Crystal & Symmetry & System & Theory & Remark & Result \\
\hline
Ge$_{5}$Te$_{6}$ & C2/m & (110) slab, 11.6 Å film & DFT-HSE06 & doubtful: this k-mesh is coarse for a metal & valence band maximum below the vacuum level 5.0 eV \\
NbMoSi & P-62m & - & DFT-PBEsol & - & K$_{0}$ 233 GPa \\
laitakarite (Bi$_{4}$Se$_{3}$) & - & $\mathrm{C_{Se}}$ (3-fold site), 1 in 12 & r2SCAN+D3(BJ) & - & ΔE$_{sub}$ 4.7 eV \\
MnFe$_{3}$Co & Imm2 & (010) slab, 5.2 Å film & MEAM (force field) & - & surface energy per unit area 2.2 J/m2 \\
Sc2BiO2 & I4/mmm & (101) surface, 3.5 Å film & MS-B86bl & - & N(E) within ~0.2 eV of E$_{F}$ 0.289 states/eV per atom \\
Nb$_{7}$S$_{12}$ & C2/m & - & rev-vdW-DF2 & - & V/N 19 Å^3/atom \\
YIr2B2 & Fddd & (010) surface, 9.2 Å film & DFT-HSE06 & - & theoretical E$_{gap}$ 0.0 eV \\
Sr$_{2}$IrGa$_{2}$ & C2/m & $\mathrm{V_{Ga}}^{0}$ (9-fold site), 30-atom cell, from the pure elements & DFT-r2SCAN & - & defect formation energy 1.4 eV \\
Mg$_{3}$Y$_{3}$CuZn$_{2}$ & P$\bar{6}$2m & (10$\bar{1}$0) slab, 12.8 Å film & DFT-r2SCAN & - & N(E) within ~0.2 eV of E$_{F}$ 0.939 states/eV per atom \\
KCoCl$_{3}$ & - & (10$\bar{1}$0)-oriented slab, about 12 Å thick (on the ordered crystal's own axes), with Na for the outermost K & DFT-PBEsol & - & net spin moment 0.6 μB per atom \\
SnPt$_{2}$O$_{6}$ & - & $\mathrm{V_{O}}^{0}$ (next to 1 Pt and 2 Sn) in a sheet, 27-atom cell & DFT-PBEsol & doubtful & electron affinity 5.5 eV \\
ordered PbSnTe$_{0.5}$Se$_{1.5}$ & Cm & - & vdW-DF-C09 & doubtful: it includes the strain energy of another functional's geometry & ΔE$_{mix}$ vs. P21/m PbSnSe$_{2}$ and P21/m PbSnTe$_{2}$ 33.87 meV atom⁻¹ \\